Simulation summary

Compound, Space group, System, Functional, Remark, Result, experimental value
antifluorite lithium sulfide, "Fm-3m, No. 225", "temperature: 300, grain: 20, mass of: S, mass: 16.0", "Boltzmann equation in the hybrid HSE06, with S's mass set to 16", -, "orientationally averaged κph at T = 300 K from the BTE with HSE06 force constants and an artificial mass for one element 14.50 W/m-K; κL along the highest-κL direction with one element's mass modified (BTE, HSE06, 300 K) 14.50 W/m-K; smallest principal value of the HSE06 BTE lattice thermal conductivity tensor at 300 K with the mass of one element artificially altered 14.50 W/m-K; HSE06 BTE anisotropy factor of κ_lat (max/min over directions) at T = 300 K with the mass of one atomic species changed 1.00; isotopically pure κ_lat at 300 K (orientational average, phonon BTE, HSE06, mass substitution on one element) 15.37 W/m-K; mean relative phonon linewidth at 300 K (BTE, HSE06, one element's mass changed) 1.51 %", -
ZnTa2O6, R3, -, "r2SCANh, of the electrons alone, at long wavelengths", -, linear birefringence 0.018; refractive index n 2.157, -
GaAlF6, R32, -, Boltzmann equation in r2SCAN, -, wave-like tunneling fraction of the lattice thermal conductivity at 300 K from the Boltzmann transport equation with r2SCAN 6.94 %; max/min LTC anisotropy at 300 K (DFT-r2SCAN + BTE) 1.35; 300 K lattice thermal conductivity (LTC) in the lowest-κ direction from r2SCAN Boltzmann transport calculations 8.04 W/m-K; average phonon linewidth-to-frequency ratio at 300 K from the Boltzmann transport equation with r2SCAN 1.46 %; orientationally averaged κ_lat at 300 K from r2SCAN 9 W/m-K, -
tetragonal barium indium niobate, "P4mm, No. 99", -, HSE06, -, computed band gap 4.42 eV, -
orthorhombic sodium iron phosphate, "Pna21, No. 33", -, "HSE06, on the structure from r2SCAN+U, of the electrons alone, at long wavelengths", -, refractive index n 1.557; linear birefringence 0.002, "NaFePO4 (maricite, Pnma): refractive index = 1.695 (at 589 nm)"
trigonal Ga9ON7, "P3m1, No. 156", -, r2SCAN, -, elastic shear modulus 77 GPa; Young modulus 201 GPa, -
tetragonal copper(III) oxide, "I-4m2, No. 119", -, HSE06, -, computed minimum direct band gap 1.29 eV, -
Mg3Ta6O11, P-3m1, (01-11) surface, r2SCAN, may be polar, E_surf 1.83 J/m², -